Simulation summary

At the HSE06 level, SrPt4In (No. 216) (remark: doubtful: it includes the strain energy of another functional's geometry) shows a formation energy of -0.72 eV/atom.

At the PET-OMat-S (machine-learned potential) level, Ru4Al3Si (No. 47) shows a formation energy of -0.67 eV/atom.

At the HSE06 level, Cd4SnSe5 (Imm2) shows a calculated band gap of 1.62 eV.

At the PBEsol level, AgAlSeTe (No. 24) shows a bulk modulus of 54 GPa.

At the r2SCAN level, Nb2Pd (No. 140) (-0.8% (001) biaxial strain) shows a lowest optical phonon at the zone centre (negative if imaginary) of 77.89 cm⁻¹.

According to PBEsol, KRbPdH2 (Cmcm) (remark: doubtful) has a static dielectric constant of 10.2.

According to BLYP+D3(BJ), Ag2CdGeTe2Se2 (No. 5) has a volume of 28.0 Å³/atom.

At the r2SCAN level, Ba3ZnO4 (No. 167) shows a mean electronic relative permittivity of 3.976, a long-wavelength refractive index (mean over directions) of 1.994 and a birefringence (extraordinary less ordinary index) of -0.037.